DFT results

Q: What does PBEsol on HSE06 geometries give for the point defect Rh_i in 4H-silicon carbide (4H polytype, charge +2, spin 1/2, about Cs symmetry, nucleus: Si with 4 C at 1.86 to 1.88 Å, 4.05 Å from the atom with the most spin) (remark: the isotropic part lacks core polarization)?
A: The isotropic hyperfine constant a(²⁹Si) is -51.2 MHz and the ²⁹Si dipolar hyperfine coupling T (A∥ = a_iso + 2T) is -7.65 MHz.

Q: What does DFT-HSE06 give for Zn on Si's site next to interstitial Co in diamond cubic Si (space group Fd-3m) (charge -1, spin 1, about C3v symmetry, nucleus: Si with 4 Si at 2.34 to 2.39 Å and 1 Co at 2.48 Å, 2.48 Å from the atom with the most spin, mean of 3 alike) (remark: the isotropic part lacks core polarization)?
A: The isotropic hyperfine constant a(²⁹Si) is -5.55 MHz and the ²⁹Si dipolar hyperfine coupling T (A∥ = a_iso + 2T) is -0.58 MHz.